Simulation summary

+1%-strained surface terminated by HO–Si–Si(O)–CH₃ dimers / DFT-PBE / destabilisation due to strain and steric congestion: 1.02 eV per dimer
H2N–Si–CH2–Si(O)–OH dimers at +0.5% strain / DFT-PBE / destabilisation due to strain and steric congestion: 0.92 eV per dimer / IE: 3.61 eV
H–Si(CH2)–CH2–Si–OH dimers at −1% strain / DFT-PBE / destabilisation due to strain and steric congestion: 1.85 eV per dimer / IE: 4.70 eV
−1%-strained H₂N–Si–Si–CN dimer configuration / DFT-PBE / destabilisation due to strain and steric congestion: -0.06 eV per dimer / IE: 5.78 eV
sulfur-bridged dimer H₃CO–Si(NH)(O)–S–Si–H on a surface strained by −1% / DFT-PBE / destabilisation due to strain and steric congestion: 1.19 eV per dimer / IE: 3.90 eV
F–Si(CH2)–NH–Si–Cl dimers at +1.5% strain / DFT-PBE / destabilisation due to strain and steric congestion: 1.09 eV per dimer / IE: 5.34 eV
Br–Si(O)–O–Si–H dimers at +1% strain / DFT-PBE / destabilisation due to strain and steric congestion: 0.72 eV per dimer / IE: 5.31 eV
HS–Si–Si(CH2)–CH3 dimers at +1.5% strain / DFT-PBE / destabilisation due to strain and steric congestion: 1.21 eV per dimer / IE: 4.27 eV
H–Si–Si–Br surface dimer under +0.5% strain / DFT-PBE / destabilisation due to strain and steric congestion: 0.00 eV per dimer / IE: 5.21 eV
surface with HO–Si(O)(O)–S–Si–OH dimers under +0.5% strain / DFT-PBE / destabilisation due to strain and steric congestion: 0.44 eV per dimer / IE: 4.46 eV
surface with H₃C–Si(NH)–O–Si–OCH₃ dimers under +1.5% strain / DFT-PBE / destabilisation due to strain and steric congestion: 0.81 eV per dimer / IE: 3.63 eV
+2% strained surface of H₂N–Si–O–Si(CH₂)–NH₂ dimers / DFT-PBE / destabilisation due to strain and steric congestion: 0.92 eV per dimer / IE: 3.34 eV
Si–Si(CH₂) dimer terminated by NC– (left) and –F (right) at a strain of +1.5% / DFT-PBE / destabilisation due to strain and steric congestion: 1.15 eV per dimer
H2N–Si(O)(O)–NH–Si(O)–OH dimers / DFT-PBE / destabilisation due to strain and steric congestion: 0.90 eV per dimer / IE: 4.17 eV
Si dimer terminated by F on the left atom and CN on the right at a strain of +1% / DFT-PBE / destabilisation due to strain and steric congestion: 0.36 eV per dimer / IE: 7.60 eV
H₃CO–Si(NH)–CH₂–Si–H surface dimer / DFT-PBE / destabilisation due to strain and steric congestion: 1.29 eV per dimer / IE: 3.41 eV
−1%-strained HCC–Si–Si–OH dimer configuration / DFT-PBE / destabilisation due to strain and steric congestion: 0.05 eV per dimer / IE: 4.28 eV
H₃CO-Si-O-Si(NH)-H dimer configuration / DFT-PBE / destabilisation due to strain and steric congestion: 0.89 eV per dimer
H–Si–Si–OCH3 dimers at −1% strain / DFT-PBE / destabilisation due to strain and steric congestion: 0.11 eV per dimer / IE: 3.90 eV
HO–Si–CH₂–Si(NH)–NH₂ surface dimer under −1% strain / DFT-PBE / destabilisation due to strain and steric congestion: 1.19 eV per dimer / IE: 3.71 eV
Si dimer terminated by H on the left atom and NH₂ on the right at a strain of −0.5% / DFT-PBE / destabilisation due to strain and steric congestion: 0.06 eV per dimer / IE: 4.06 eV
HO–Si(O)–O–Si–SH dimers at +0.5% strain / DFT-PBE / destabilisation due to strain and steric congestion: 0.32 eV per dimer
H3CO–Si(O)(O)–Si(CH2)–F dimers at −1% strain / DFT-PBE / destabilisation due to strain and steric congestion: 1.94 eV per dimer / IE: 4.44 eV
F–Si(O)–Si–SH dimers at +1% strain / DFT-PBE / destabilisation due to strain and steric congestion: 0.80 eV per dimer / IE: 5.53 eV